First-principles data

When the reaction O-H* + (O)2AlMe* → (O)3Al* + CH4 (later ligand exchange; following O-H* + AlMe3 → O-AlMe2* + CH4 and then O-H* + O-AlMe2* → (O)2AlMe* + CH4; the grafted Al is bonded to two O and one OH of the surface) on amorphous SiO2 with 4.1 OH per nm² (1.45 nm² cell) is calculated with r2SCAN+rVV10 (remark: one patch of a glass that a learned potential made), the Bader net atomic charge on the reacting O atom, transition state is -1.56 e, the Bader net atomic charge on the reacting H atom, transition state is 0.49 e, the Bader net atomic charge on the reacting Al atom, transition state is 2.57 e and the Bader net atomic charge on the reacting C atom, transition state is -0.67 e.
When the reaction Hacac → acac* + H* (by O-H scission; Hacac = acetylacetone (enol)) on bare Cu(111) (0.88 nm² cell) is calculated with r2SCAN+rVV10, the Bader net atomic charge of the reacting O at the saddle point is -1.14 e and the Bader net atomic charge of the reacting H at the saddle point is 0.11 e.
When the reaction Ru(tmm)(CO)3 → Ru(tmm)(CO)2* + CO (Ru(tmm)(CO)3 = tricarbonyl(trimethylenemethane)ruthenium) at a full inhibitor layer of ethanol (bound by EtOH + OH* → C2H5O* + H2O; 5.9 per nm²), less one molecule per cell, on amorphous HfO2 with 6.7 OH/nm² (lateral cell area: 1.19 nm²) is calculated with r2SCAN+rVV10 (remark: one patch of a glass that a learned potential made), the Bader net atomic charge of the reacting O at the saddle point is -1.30 e, the Bader net atomic charge of the reacting Ru at the saddle point is 0.85 e and the Bader net atomic charge of the reacting C at the saddle point is 1.06 e.
When the reaction O-[C4H12NSi]* + WF6 → O-WF5* + [C4H12NSi]F at a full inhibitor layer of bis(dimethylamino)dimethylsilane (bound by SiMe2(NMe2)2 + H* → SiC4H12N* + C2H7N; 1.8 per nm²) on amorphous Al2O3 with 7.2 OH/nm² (lateral cell area: 1.11 nm²) is calculated with r2SCAN+rVV10 (remark: an unconfirmed saddle; one patch of a glass that a learned potential made; the slab has a lower form), the Bader net atomic charge of the reacting O at the saddle point is -1.26 e, the Bader net atomic charge of the reacting Si at the saddle point is 3.09 e, the Bader net atomic charge of the reacting W at the saddle point is 3.38 e and the Bader net atomic charge of the reacting F at the saddle point is -0.77 e.
We ran r2SCAN+rVV10 on the reaction O-H* + Mo(NMe2)4 → O-Mo(NMe2)3* + HNMe2 (Mo(NMe2)4 = tetrakis(dimethylamido)molybdenum) on native copper oxide modeled as Cu2O(100) with 5.6 bridging OH nm⁻² (lateral cell area: 1.43 nm²) and found that its Bader net atomic charge of the reacting O at the saddle point is -1.17 e, its Bader net atomic charge of the reacting H at the saddle point is 0.53 e, its Bader net atomic charge of the reacting Mo at the saddle point is 1.86 e and its Bader net atomic charge of the reacting N at the saddle point is -1.19 e.
We ran r2SCAN+rVV10 on the reaction O-H* + MoCl5 → O-MoCl4* + HCl at a full inhibitor layer of aniline (bound by aniline + OH* → C6H6N* + H2O; 3.9 per nm²), less one molecule per cell, on amorphous Ta2O5 with 4.7 OH/nm² (lateral cell area: 1.27 nm²) (remark: one patch of a glass that a learned potential made; the slab has a lower form) and found that its Bader net atomic charge of the reacting O at the saddle point is -1.16 e, its Bader net atomic charge of the reacting H at the saddle point is 0.44 e, its Bader net atomic charge of the reacting Mo at the saddle point is 1.95 e and its Bader net atomic charge of the reacting Cl at the saddle point is -0.43 e.
When the reaction O-H* + MoCl5 → O-MoCl4* + HCl at a full inhibitor layer of bis(dimethylamino)dimethylsilane (bound by SiMe2(NMe2)2 + H* → SiC4H12N* + C2H7N; 2.0 per nm²), less one molecule per cell, on amorphous TiO2 with 4.1 OH/nm² (lateral cell area: 1.46 nm²) is calculated with r2SCAN+rVV10 (remark: one patch of a glass that a learned potential made), the Bader net atomic charge of the reacting O at the saddle point is -1.13 e, the Bader net atomic charge of the reacting H at the saddle point is 0.52 e, the Bader net atomic charge of the reacting Mo at the saddle point is 2.21 e and the Bader net atomic charge of the reacting Cl at the saddle point is -0.52 e.
We ran r2SCAN+rVV10 on the reaction O-H* + Ru(chd)(CO)3 → O-Ru(CO)3(chd·H)* (Ru(chd)(CO)3 = tricarbonyl(1,3-cyclohexadiene)ruthenium) on monoclinic ZrO2(-111), hydroxylated (4.5 bridging OH per nm²) (lateral cell area: 1.33 nm²) and found that its Bader net atomic charge of the reacting O at the saddle point is -1.25 e, its Bader net atomic charge of the reacting H at the saddle point is 0.17 e, its Bader net atomic charge of the reacting Ru at the saddle point is 0.97 e and its Bader net atomic charge of the reacting C at the saddle point is -0.14 e.
When the etch step *Pt + *OH + HF(g) → *Pt-F + H2O(g) (HF turning OH into H2O; once the site has reacted with 1 HF) on Pt(111), with a quarter layer of O in fcc hollows (2×2) (1.07 nm² cell) is calculated with r2SCAN+rVV10 (remark: its electronic state is in doubt), the QTAIM charge of the reacting O atom in the transition state is -1.07 e, the QTAIM charge of the reacting F atom in the transition state is -0.73 e and the QTAIM charge of the reacting H atom in the transition state is 0.73 e.
We ran r2SCAN+rVV10 on the reaction O-H* + hexyne → O-(hexyne·H)* (hexyne = 3-hexyne) on W native oxide, modeled as a-WO3 with 4.1 OH/nm² (lateral cell area: 1.46 nm²) (remark: one patch of a glass that a learned potential made) and found that its Bader net atomic charge of the reacting O at the saddle point is -0.94 e and its Bader net atomic charge of the reacting H at the saddle point is 0.29 e.
We ran r2SCAN+rVV10 on the reaction [C2H3O2]* + Ru(cymene)(chd) → [C2H3O2]Ru(cymene)* + chd (Ru(cymene)(chd) = (1,3-cyclohexadiene)(p-cymene)ruthenium) at a full inhibitor layer of acetic acid (bound by AcOH → C2H3O2* + ½ H2; 7.6 per nm²), less one molecule per cell, on clean Ru(0001) (lateral cell area: 1.57 nm²) (remark: a spectator ligand has slipped on or left its metal; an unconfirmed saddle) and found that its Bader net atomic charge of the reacting O at the saddle point is -1.26 e and its Bader net atomic charge of the reacting Ru at the saddle point is 0.88 e.
When the etch step *Zn + *OH + HF(g) → *Zn-F + H2O(g) (HF turning OH into H2O) on hydroxylated wurtzite ZnO(0001), with 5.6 bridging OH per nm² (1.08 nm² cell) is calculated with r2SCAN+rVV10 (remark: the polar slab has an unscreened field; the saddle covers only a later part of the step), the QTAIM charge of the reacting O atom in the transition state is -1.25 e, the QTAIM charge of the reacting F atom in the transition state is -0.81 e and the QTAIM charge of the reacting H atom in the transition state is 0.67 e.
When the reaction O-H* + O-WF5* → (O)2WF4* + HF (later ligand exchange; following O-H* + WF6 → O-WF5* + HF; the grafted W is bonded to one O and one OH of the surface) on amorphous InGaZnO4 with 6.9 OH/nm² (1.16 nm² slab cell) is calculated with r2SCAN+rVV10 (remark: one patch of a glass that a learned potential made), the Bader net atomic charge on the reacting O atom, transition state is -1.15 e, the Bader net atomic charge on the reacting H atom, transition state is 0.70 e, the Bader net atomic charge on the reacting W atom, transition state is 3.30 e and the Bader net atomic charge on the reacting F atom, transition state is -0.75 e.